DFT results

At the RPBE on rescaled rev-vdW-DF2 geometries level, one Rh atom filling a single Co vacancy 0.1 Å beneath the Co/Si-terminated (100) facet of CoSi (remark: the same calculation in rev-vdW-DF2 missed its lab check on pure metals; the clean slab may be magnetic) shows a substitution energy (Rh taken from solid Rh, Co returned to ferromagnetic solid Co) of -0.83 eV.

According to RPBE on rescaled rev-vdW-DF2 geometries, Sb in place of one Mo atom 3.0 Å below the Mo(100) surface (remark: the same calculation in rev-vdW-DF2 missed its lab check on pure metals) has a substitution energy (Sb taken from gaseous SbH3 minus 3/2 H2, Mo returned to solid Mo) of -0.27 eV and a segregation energy (from the like site 4.6 Å deep, negative if this site is favored) of -0.47 eV.

At the RPBE on rescaled rev-vdW-DF2 geometries level, Al in place of one N atom 4.3 Å below the TiN(100) surface (remark: the same calculation in rev-vdW-DF2 missed its lab check on pure metals; run without spin, though it may be magnetic) shows a substitution energy (Al taken from solid Al, N returned to gaseous NH3 minus 3/2 H2) of 7.27 eV.

At the BEEF-vdW on rescaled rev-vdW-DF2 geometries level, one Sc atom filling a single Ti vacancy 4.7 Å beneath the Si-terminated (111) facet of TiSi$_2$ (C54) (axes a < b < c) (remark: the same calculation in rev-vdW-DF2 missed its lab check on pure metals; the clean surface is partly reconstructed) shows a substitution energy (Sc taken from solid Sc, Ti returned to solid Ti) of 0.72 eV.

According to r2SCAN+rVV10 on rescaled rev-vdW-DF2 geometries, H in place of one N atom 4.8 Å below the N-terminated ε-TaN(10-11) surface (remark: the same calculation in rev-vdW-DF2 missed its lab check on pure metals) has a substitution energy (H taken from gaseous ½ H2, N returned to gaseous NH3 minus 3/2 H2) of 3.10 eV.

According to BEEF-vdW on rescaled rev-vdW-DF2 geometries, Zn in place of one Mo atom 0.1 Å below the Mo/Si-terminated tetragonal MoSi2(110) surface (remark: the same calculation in rev-vdW-DF2 missed its lab check on pure metals) has a substitution energy (Zn taken from solid Zn, Mo returned to solid Mo) of 0.97 eV and a segregation energy (from the like site 4.6 Å deep, negative if this site is favored) of -2.83 eV.

According to r2SCAN+rVV10 on rescaled rev-vdW-DF2 geometries, the H_Zr defect 1.1 Å beneath the Si-terminated (021) surface of ZrSi$_2$ (axes c < a < b, H sits at the side of the vacancy, whose formation is included) (remark: the same calculation in rev-vdW-DF2 missed its lab check on pure metals; metastable, as the impurity lies lower away from the site) has a substitution energy (H taken from gaseous ½ H2, Zr returned to solid Zr) of 4.32 eV and a segregation energy (from the like site 4.6 Å deep, negative if this site is favored) of -0.42 eV.

At the r2SCAN+rVV10 on rescaled rev-vdW-DF2 geometries level, one Ti-for-Al substitution 5.7 Å deep in NiAl(100) with Al termination (remark: the same calculation in rev-vdW-DF2 missed its lab check on pure metals; the clean slab may be magnetic) shows a substitution energy (Ti taken from solid Ti, Al returned to solid Al) of 0.60 eV.

According to r2SCAN+rVV10 on rescaled rev-vdW-DF2 geometries, Ru(10$\bar{1}$1) with one Ru atom 0.3 Å below the surface replaced by Co (remark: the same calculation in rev-vdW-DF2 missed its lab check on pure metals) has a substitution energy (Co taken from ferromagnetic solid Co, Ru returned to solid Ru) of 0.14 eV.

At the BEEF-vdW on rescaled rev-vdW-DF2 geometries level, one magnesium atom incorporated on the titanium sublattice of TiSi at 0.4 Å below the Si/Ti-terminated (210) face (axes b < c < a) (remark: the same calculation in rev-vdW-DF2 missed its lab check on pure metals) shows a substitution energy (Mg taken from solid Mg, Ti returned to solid Ti) of 0.89 eV and a segregation energy (from the like site 5.1 Å deep, negative if this site is favored) of -1.46 eV.

According to r2SCAN+rVV10 on rescaled rev-vdW-DF2 geometries, Pt_Si in Ti$_5$Si$_3$(0001) (top surface layer, Si/Ti-terminated) (remark: the same calculation in rev-vdW-DF2 missed its lab check on pure metals; the slab may have a lower magnetic state) has a substitution energy (Pt taken from solid Pt, Si returned to solid Si) of 0.32 eV and a segregation energy (from the like site 5.1 Å deep, negative if this site is favored) of -0.12 eV.